DFT (r2SCAN) gives LuCoC (No. 131) a maximum ρλ over the transport axes of 60.3 ×10⁻¹⁶ Ω m².

DFT (r2SCAN) gives Sc6Rh5Sn (No. 71) a maximum ρλ over the transport axes of 19.3 ×10⁻¹⁶ Ω m².

DFT (r2SCAN) gives Sr4GaGe3 (No. 25) a maximum ρλ over the transport axes of 809 ×10⁻¹⁶ Ω m².

DFT (r2SCAN) gives Mn2Pd5Ge (Pbam) a maximum ρλ over the transport axes of 36.3 ×10⁻¹⁶ Ω m².

DFT (r2SCAN) gives CaAuSi (No. 194) a maximum ρλ over the transport axes of 25.3 ×10⁻¹⁶ Ω m² and a transport spin polarization of -14 %.

r2SCAN+rVV10 gives La5AgTe4 (No. 71) a maximum ρλ over the transport axes of 71.5 ×10⁻¹⁶ Ω m².

DFT (r2SCAN) predicts that Ca2Y2Pd3 (No. 166) has a maximum ρλ over the transport axes of 20.9 ×10⁻¹⁶ Ω m².

DFT (r2SCAN) gives W5Sb4 (I4/m) a maximum ρλ over the transport axes of 27.1 ×10⁻¹⁶ Ω m².